According to PET-OMAD-S (machine-learned potential), Mg2La2CuAgP4 (Cm, #8) has a heat of formation of -0.92 eV/atom. According to HSE06, SrAs2O6 (C2/m) (on the lattice of SrV2O6) has a calculated direct band gap of 3.938 eV.